DFT results

Compound, System, Functional, Remark, Result
noncentrosymmetric orthorhombic Pca2₁ polymorph of HfO2, "(111)-oriented layer strained biaxially by +2%, whole-crystal polarization flip in which oxygen goes through the planes of metal atoms, by way of Pbcm", GGA-PBEsol, not checked against measurements, polarisation switching barrier 185.4 meV per formula unit; half the switched polarization along c 70.9 μC/cm²
"wurtzite Zn0.67Mg0.33O doped with Ge (2.08% of cation sites), charge-compensated by cation vacancies (2.08% of cation sites)", "0 GPa, one Zn30Mg16GeO48 quasirandom supercell, lowest of the unconstrained ferroelectric switching paths found, 48 formula units", DFT-LDA, not checked against measurements, polarisation switching barrier 35.2 meV per formula unit
polar orthorhombic (Pca21) ZrO2 with Mo on 12.5% of the cation sites and compensating vacancies on 6.25% of the cation sites, "stress-free, one quasi-random Zr26Mo4O64 cell, uniform polarization reversal through the tetragonal structure", GGA-PBEsol, not checked against measurements; the tetragonal structure is distorted, polarisation switching barrier 88.4 meV per formula unit; energy difference between the reversed and initial states at fixed dopant positions 48.7 meV per formula unit; half the switched polarization along c 41.4 μC/cm²
polar orthorhombic (Pca21) HfO2 with Al on 6.25% of the cation sites and compensating vacancies on 1.56% of the O sites, "(001) film at 0% biaxial strain, one quasi-random Hf30Al2O63 cell, lowest unconstrained path found for polarization reversal in 32 formula units", r2SCAN+rVV10, not checked against measurements, polarisation switching barrier 35.9 meV per formula unit
"HfO2:(Nb,N) in the polar Pca2₁ phase, 12.5% cation-site Nb and 6.25% anion-site N", "fully relaxed at zero stress, one Hf28Nb4O60N4 special quasirandom structure, uniform switching path that exchanges the polar and spacer layers", HSE06 on r2SCAN+rVV10 geometries, "not checked against measurements; may be too low, as this method's own top may lie elsewhere", polarisation switching barrier 53.2 meV per formula unit
wurtzite Ga0.75Sc0.25N containing 8.33 at.% lutetium relative to total cations, "0 GPa, one Ga32Sc12Lu4N48 quasirandom supercell, lowest of the unconstrained ferroelectric switching paths found, 48 formula units", r2SCAN+rVV10, not checked against measurements, polarisation switching barrier 82.0 meV per formula unit
wurtzite GaN containing 8.33 at.% erbium relative to total cations, "zero stress, single Ga44Er4N48 SQS, homogeneous polarization switching via the nonpolar h-BN-like phase", GGA-PBEsol, not checked against measurements, polarisation switching barrier 393.6 meV per formula unit; energy difference between the reversed and initial states at fixed dopant positions 0.2 meV per formula unit; half the switched polarization along c 127.6 μC/cm²
Ca-Ge co-doped wurtzite GaN with 8.33% Ca and 8.33% Ge on the cation sites, "0 GPa, one Ga40Ca4Ge4N48 quasirandom supercell, lowest of the unconstrained ferroelectric switching paths found, 48 formula units", r2SCAN+rVV10, not checked against measurements, polarisation switching barrier 95.3 meV per formula unit
wurtzite AlN with Mg on 8.33% of the cation sites and Ti on 8.33% of the cation sites, "(0001) film at 0% biaxial strain, one quasi-random Al40Mg4Ti4N48 cell, uniform polarization reversal through the layered hexagonal structure", DFT-LDA, not checked against measurements, polarisation switching barrier 284.1 meV per formula unit; energy difference between the reversed and initial states at fixed dopant positions 5.5 meV per formula unit; half the switched polarization along c 129.6 μC/cm²
wurtzite AlN with B on 16.7% of the cation sites, "(0001) film at -2% biaxial strain, one quasi-random Al40B8N48 cell, lowest unconstrained path found for polarization reversal in 48 formula units", HSE06 on r2SCAN+rVV10 geometries, not checked against measurements, polarisation switching barrier 82.4 meV per formula unit
"Hf0.5Zr0.5O2:(Y,F) in the polar Pca2₁ phase, 6.25% cation-site Y and 3.12% anion-site F", "0 GPa, one Hf15Zr15Y2O62F2 quasirandom supercell, lowest of the unconstrained ferroelectric switching paths found, 32 formula units", GGA-PBEsol, not checked against measurements, polarisation switching barrier 47.8 meV per formula unit
wurtzite Al0.83Sc0.17N with Ga on 16.7% of the cation sites, "stress-free, one quasi-random Al32Sc8Ga8N48 cell, uniform polarization reversal through the layered hexagonal structure", DFT-LDA, not checked against measurements, polarisation switching barrier 165.5 meV per formula unit; energy difference between the reversed and initial states at fixed dopant positions 2.0 meV per formula unit